SiGe (F-43m) with Al replacing 3.7% of the Si atoms (8.7×10²⁰ cm⁻³), ordered alloy, periodic array of neutral dopants, at the undoped r2SCAN lattice, no spin-orbit coupling
functional: LAK on r2SCAN geometries
remark: the same calculation in HSE06 missed its lab check
hole optical mass from rigid-band filling of the pure host to the same carrier concentration: 0.342 m0
ħω_p (unscreened, undoped host in the RBA, equal hole density): 1.87 eV

3C-SiC (F-43m) with Sb on 1.56% of the C sites (7.6×10²⁰ cm⁻³), periodic array of neutral dopants, at the undoped r2SCAN lattice, no spin-orbit coupling
functional: DFT-r2SCAN
remark: the same calculation in HSE06 missed its lab check
Drude effective mass of the dopant-free host with as many conduction electrons, modelled with rigid bands: 0.343 m0
unscreened ħω_p (undoped host, rigid bands, same electron concentration): 1.74 eV

2H-MoTe$_2$ (P63/mmc) with 12.5% of the Mo atoms replaced by Nb (1.6×10²¹ cm⁻³), bulk layered crystal, periodic array of neutral dopants, at the undoped r2SCAN+rVV10 lattice, no spin-orbit coupling
functional: HSE06 on r2SCAN+rVV10 geometries
remark: this method missed its lab check
hole optical mass from rigid-band filling of the pure host to the same carrier concentration: 1.29 m0
ħω_p (unscreened, undoped host in the RBA, equal hole density): 1.31 eV

2H-WSe$_2$:As (P63/mmc, [As] = 3.2×10²⁰ cm⁻³, 1% of Se sites), bulk layered crystal, periodic array of neutral dopants, at the undoped r2SCAN+rVV10 lattice, no spin-orbit coupling
functional: LAK on r2SCAN+rVV10 geometries
remark: the same calculation in HSE06 missed its lab check; the sampled k-points may miss some valleys
optical mass m$_{opt}$ with the acceptors replaced by host atoms and jellium at the same hole count: 0.828 m0
unscreened ħω_p (undoped host, same hole concentration in jellium): 0.733 eV

SiGe (F-43m) with B on 3.7% of the Si sites (8.7×10²⁰ cm⁻³), ordered alloy, periodic array of neutral dopants, at the undoped r2SCAN lattice, no spin-orbit coupling
functional: DFT-r2SCAN
remark: the same calculation in HSE06 missed its lab check
hole optical mass from rigid-band filling of the pure host to the same carrier concentration: 0.325 m0
ħω_p (unscreened, undoped host in the RBA, equal hole density): 1.92 eV

4H polytype of SiC (P6₃mc) with gallium substituted for 2.78% of its silicon atoms (1.3×10²¹ dopants per cm³), periodic array of neutral dopants, site beside 4 C (hexagonal), at the undoped r2SCAN lattice, site symmetry 3m, no spin-orbit coupling
functional: TASK on r2SCAN geometries
remark: the same calculation in HSE06 missed its lab check; another form is close in energy, and other methods may prefer it
hole optical mass from rigid-band filling of the pure host to the same carrier concentration: 1.01 m0
ħω_p (unscreened, undoped host in the RBA, equal hole density): 1.35 eV

2H-WS$_2$ (P63/mmc) with 6.25% of the S atoms replaced by Cl (2.3×10²¹ cm⁻³), bulk layered crystal, periodic array of neutral dopants, at the undoped r2SCAN+rVV10 lattice, no spin-orbit coupling
functional: r2SCAN on r2SCAN+rVV10 geometries
remark: the same calculation in HSE06 missed its lab check; the sampled k-points may miss some valleys
m*$_{opt}$ (undoped host + jellium, same electron concentration): 0.640 m0
unscreened plasma frequency of the undoped host with the same number of electrons in a jellium background: 2.23 eV

2H-MoSe2 (P63/mmc) with Br on 1.56% of the Se sites (5.0×10²⁰ cm⁻³), bulk layered crystal, periodic array of neutral dopants, at the undoped r2SCAN+rVV10 lattice, no spin-orbit coupling
functional: r2SCAN on r2SCAN+rVV10 geometries
remark: the same calculation in HSE06 missed its lab check; the sampled k-points may miss some valleys
m*$_{opt}$ (undoped host + jellium, same electron concentration): 0.666 m0
unscreened plasma frequency of the undoped host with the same number of electrons in a jellium background: 1.02 eV

Si (Fd-3m) doped with 1.56 at.% substitutional Bi (7.7×10²⁰ cm⁻³), periodic array of neutral dopants, at the undoped r2SCAN lattice, no spin-orbit coupling
functional: LAK on r2SCAN geometries
remark: the same calculation in HSE06 missed its lab check
Drude effective mass of the dopant-free host with as many conduction electrons, modelled with rigid bands: 0.375 m0
unscreened ħω_p (undoped host, rigid bands, same electron concentration): 1.69 eV

Si (Fd-3m) doped with 0.463 at.% substitutional Ga (2.3×10²⁰ cm⁻³), periodic array of neutral dopants, at the undoped r2SCAN lattice, no spin-orbit coupling
functional: DFT-r2SCAN
remark: the same calculation in HSE06 missed its lab check
hole optical mass from rigid-band filling of the pure host to the same carrier concentration: 0.333 m0
ħω_p (unscreened, undoped host in the RBA, equal hole density): 0.975 eV

2H-MoS$_2$:P (P63/mmc, [P] = 7.7×10²⁰ cm⁻³, 2.08% of S sites), bulk layered crystal, periodic array of neutral dopants, at the undoped r2SCAN+rVV10 lattice, no spin-orbit coupling
functional: LAK on r2SCAN+rVV10 geometries
remark: the same calculation in HSE06 missed its lab check
hole optical mass from rigid-band filling of the pure host to the same carrier concentration: 0.853 m0
ħω_p (unscreened, undoped host in the RBA, equal hole density): 1.11 eV

Si3Ge (P-4m2) with Te on 4.17% of the Si sites (1.5×10²¹ cm⁻³), ordered alloy, periodic array of neutral dopants, site beside 2 Si and 2 Ge, at the undoped r2SCAN lattice, site symmetry mm2, no spin-orbit coupling
functional: DFT-r2SCAN
remark: the same calculation in HSE06 missed its lab check; another form is close in energy, and other methods may prefer it; the sampled k-points may miss some valleys
m*$_{opt}$ (undoped host + jellium, same electron concentration): 0.449 m0
unscreened plasma frequency of the undoped host with the same number of electrons in a jellium background: 3.04 eV

2H-WSe$_2$:Ta (P63/mmc, [Ta] = 3.2×10²⁰ cm⁻³, 2% of W sites), bulk layered crystal, periodic array of neutral dopants, at the undoped r2SCAN+rVV10 lattice, no spin-orbit coupling
functional: r2SCAN on r2SCAN+rVV10 geometries
remark: the same calculation in HSE06 missed its lab check; the sampled k-points may miss some valleys
optical mass m$_{opt}$ with the acceptors replaced by host atoms and jellium at the same hole count: 0.858 m0
unscreened ħω_p (undoped host, same hole concentration in jellium): 0.720 eV

Si$_3$Ge:B (P-4m2, 4.17% of Si sites, [B] = 1.5×10²¹ cm⁻³), ordered alloy, periodic array of neutral dopants, site beside 4 Si, at the undoped r2SCAN lattice, site symmetry -42m, no spin-orbit coupling
functional: TASK on r2SCAN geometries
remark: the same calculation in HSE06 missed its lab check; another form is close in energy, and other methods may prefer it
hole optical mass from rigid-band filling of the pure host to the same carrier concentration: 0.344 m0
ħω_p (unscreened, undoped host in the RBA, equal hole density): 2.46 eV

Si$_3$Ge (space group P-4m2) in which B replaces 2.08% of the Ge atoms (2.5×10²⁰ cm⁻³), ordered alloy, periodic array of neutral dopants, at the undoped r2SCAN lattice, no spin-orbit coupling
functional: LAK on r2SCAN geometries
remark: the same calculation in HSE06 missed its lab check
hole optical mass from rigid-band filling of the pure host to the same carrier concentration: 0.331 m0
ħω_p (unscreened, undoped host in the RBA, equal hole density): 1.02 eV

4H polytype of SiC (P6₃mc) with antimony substituted for 2.78% of its carbon atoms (1.3×10²¹ dopants per cm³), periodic array of neutral dopants, site beside 4 Si (hexagonal), at the undoped r2SCAN lattice, site symmetry 3m, no spin-orbit coupling
functional: DFT-r2SCAN
remark: the same calculation in HSE06 missed its lab check; another form is close in energy, and other methods may prefer it
Drude effective mass of the dopant-free host with as many conduction electrons, modelled with rigid bands: 0.443 m0
unscreened ħω_p (undoped host, rigid bands, same electron concentration): 2.04 eV

SiGe (F-43m) with Ga on 0.926% of the Si sites (2.2×10²⁰ cm⁻³), ordered alloy, periodic array of neutral dopants, at the undoped r2SCAN lattice, no spin-orbit coupling
functional: TASK on r2SCAN geometries
remark: the same calculation in HSE06 missed its lab check
hole optical mass from rigid-band filling of the pure host to the same carrier concentration: 0.264 m0
ħω_p (unscreened, undoped host in the RBA, equal hole density): 1.07 eV

2H-WSe$_2$:V (P63/mmc, [V] = 5.0×10²⁰ cm⁻³, 3.12% of W sites), bulk layered crystal, periodic array of neutral dopants, at the undoped r2SCAN+rVV10 lattice, no spin-orbit coupling
functional: TASK on r2SCAN+rVV10 geometries
remark: the same calculation in HSE06 missed its lab check; the sampled k-points may miss some valleys
optical mass m$_{opt}$ with the acceptors replaced by host atoms and jellium at the same hole count: 0.837 m0
unscreened ħω_p (undoped host, same hole concentration in jellium): 0.911 eV

SiGe (F-43m) with 6.25% of the Si atoms replaced by Tl (1.5×10²¹ cm⁻³), ordered alloy, periodic array of neutral dopants, at the undoped r2SCAN lattice, no spin-orbit coupling
functional: DFT-r2SCAN
remark: the same calculation in HSE06 missed its lab check
hole optical mass from rigid-band filling of the pure host to the same carrier concentration: 0.347 m0
ħω_p (unscreened, undoped host in the RBA, equal hole density): 2.41 eV

2H-MoSe$_2$:Ta (P63/mmc, [Ta] = 6.7×10²⁰ cm⁻³, 4.17% of Mo sites), bulk layered crystal, periodic array of neutral dopants, at the undoped r2SCAN+rVV10 lattice, no spin-orbit coupling
functional: r2SCAN on r2SCAN+rVV10 geometries
remark: the same calculation in HSE06 missed its lab check
hole optical mass from rigid-band filling of the pure host to the same carrier concentration: 1.00 m0
ħω_p (unscreened, undoped host in the RBA, equal hole density): 0.963 eV

SiGe (F-43m) with Sb replacing 0.926% of the Ge atoms (2.2×10²⁰ cm⁻³), ordered alloy, periodic array of neutral dopants, at the undoped r2SCAN lattice, no spin-orbit coupling
functional: DFT-r2SCAN
remark: the same calculation in HSE06 missed its lab check
Drude effective mass of the dopant-free host with as many conduction electrons, modelled with rigid bands: 0.315 m0
unscreened ħω_p (undoped host, rigid bands, same electron concentration): 0.974 eV

2H-WSe$_2$:Nb (P63/mmc, [Nb] = 5.0×10²⁰ cm⁻³, 3.12% of W sites), bulk layered crystal, periodic array of neutral dopants, at the undoped r2SCAN+rVV10 lattice, no spin-orbit coupling
functional: LAK on r2SCAN+rVV10 geometries
remark: the same calculation in HSE06 missed its lab check
hole optical mass from rigid-band filling of the pure host to the same carrier concentration: 0.837 m0
ħω_p (unscreened, undoped host in the RBA, equal hole density): 0.911 eV

Si (Fd-3m) with Sb on 0.463% of the Si sites (2.3×10²⁰ cm⁻³), periodic array of neutral dopants, at the undoped r2SCAN lattice, no spin-orbit coupling
functional: DFT-r2SCAN
remark: the same calculation in HSE06 missed its lab check
Drude effective mass of the dopant-free host with as many conduction electrons, modelled with rigid bands: 0.308 m0
unscreened ħω_p (undoped host, rigid bands, same electron concentration): 1.01 eV

zinc-blende SiC (3C, F-43m) containing 4.5×10²⁰ N atoms/cm³ in place of 0.926% of the C atoms, periodic array of neutral dopants, at the undoped r2SCAN lattice, no spin-orbit coupling
functional: LAK on r2SCAN geometries
remark: the same calculation in HSE06 missed its lab check
Drude effective mass of the dopant-free host with as many conduction electrons, modelled with rigid bands: 0.337 m0
unscreened ħω_p (undoped host, rigid bands, same electron concentration): 1.35 eV